Computed values

Task: estimate the GGA-PBEsol result for AlGa$_{4}$As$_{5}$ (I$\bar{4}$).
Answer: polycrystalline longitudinal elastic wave velocity v$_{l}$ 5.068 km/s, polycrystalline shear wave velocity 2.896 km/s and Debye characteristic temperature from elastic data 336.9 K